Computed values

According to PBEsol, spinel MgNi2O4 has a highest spin moment of any atom of 0.747 μ_B.
At the rVV10 level, h-BN (-1.2% biaxial strain in the (0001) plane) shows an energy relative to the unstrained structure of 8.981 meV/atom and a mean in-plane stress σ∥ (positive = tensile) of -13.36 GPa.